Simulation summary

We ran PBE on La2YLuO6 (space group P3m1, No. 156) and found that its calculated direct band gap is 4.221 eV.